DFT results

Formula  Symmetry  Method  Extinction coefficient k of the film at 365 nm  365 nm refractive index (RI) of the film
PrAuIn  P-62m  r²SCAN, with independent particles  2.90  2.11
HfTe<sub>5</sub>  Cmcm, #63  r²SCAN, with independent particles  1.80  2.60
BiSr<sub>3</sub>O<sub>6</sub>  R-3, #148  r²SCAN, with independent particles  0.36  2.10
Y9In3O2  P-3m1  r²SCAN, with independent particles  1.89  1.87
PrLiAs  P4/nmm, #129  r²SCAN, with independent particles  2.01  3.29
Zr<sub>3</sub>MgN<sub>4</sub>  I4/mmm, #139  r²SCAN, with independent particles  0.59  2.16
CaHfB<sub>2</sub>O<sub>6</sub>  R-3, #148  r²SCAN with the gap of HSE06, with independent particles  0.00  1.81
Lu<sub>2</sub>Se  P6<sub>3</sub>/mmc, #194  r²SCAN, with independent particles  1.19  2.41